Within PBE+D3(BJ), a sheet of Sb2Te3 is found to have an electron affinity (EA) of 4.13 eV.
Within HSE06, a sheet of OPb is found to have an electron affinity (EA) of 1.74 eV.
A sheet of CrMoO6 (+1% biaxial strain in its plane) was studied in r2SCAN (remark: doubtful), where its electron affinity (EA) equals 7.83 eV.
Within LDA, a sheet of Ge2SSe is found to have an electron affinity (EA) of 3.51 eV.
A sheet of AlS (on the lattice of AlSe) was studied in LAK, where its electron affinity (EA) equals 3.34 eV.
A sheet of ordered Sb2Se1.5Te1.5 (-3% biaxial strain in its plane) was studied in HSE06@PBE, where its electron affinity (EA) equals 4.29 eV.
Within PBE+U, a sheet of ordered Hf0.5Ti0.5AsBr (+1% biaxial strain in its plane) (remark: doubtful) is found to have an electron affinity (EA) of 3.68 eV.
Within HSE06, a sheet of ordered WTe1.5S0.5 (+3% biaxial strain in its plane) (remark: doubtful) is found to have an electron affinity (EA) of 4.04 eV.